DFT results

defect chalcopyrite Al2ZnSe4, temperature: 300, bands: hse06, carriers: holes, doping: 19 | AMSET (r2SCAN's bands fitted to HSE06's, with spin-orbit coupling) | rate at which polar phonons scatter holes in the pure crystal at 300 K: 64.0 per ps | Seebeck coefficient with 10¹⁹ holes per cm³ at 300 K by AMSET: 372 μV/K
Au2S [Pbcm, No. 57], temperature: 300, carriers: holes, doping: 19 | DFT-r2SCAN | rate at which polar phonons scatter holes in the pure crystal at 300 K: 3.6 per ps | electronic permittivity, as AMSET was given it: 7.9
SnGeP4 [Pnma, No. 62], temperature: 300, bands: hse06, carriers: holes, doping: 19 | AMSET without the carriers' screening of phonons (r2SCAN's bands fitted to HSE06's, with spin-orbit coupling) | rate at which polar phonons scatter holes in the pure crystal at 300 K: 15.0 per ps | Seebeck coefficient with 10¹⁹ holes per cm³ at 300 K by AMSET: 419 μV/K